C30H28Cl2N4O2Pt (P-1) / r2SCAN+rVV10 / average Bader volume per N atom: 10.8 Å³ / average Bader volume per H atom: 6.6 Å³ / average Bader volume per Pt atom: 20.5 Å³ / average Bader volume per C atom: 10.3 Å³ / average Bader volume per O atom: 13.1 Å³ / average Bader volume per Cl atom: 31.6 Å³
H4NTe2 (I-42m) / r2SCAN+rVV10 / unscreened intraband plasma energy: 6.71 eV / minimum unscreened plasma energy over polarizations: 0.29 eV / ħω of the lowest plasmon: 3.97 eV / spectral width of the transmission window above the plasmon: 0.17 eV / plasmonic quality factor −ε1/ε2 at 633 nm: 11 / solar absorptivity of the opaque material: 32 %
RhRuZr2 (P4/mmm) / r²SCAN / formation energy: -0.76 eV per atom
Ca2Cl8MnSr (P2/m) / r2SCAN+U+rVV10 / E_VBM − E_VBM(opposite spin): 0.63 eV / fully spin-polarised energy range at the bottom of the conduction band: 0.12 eV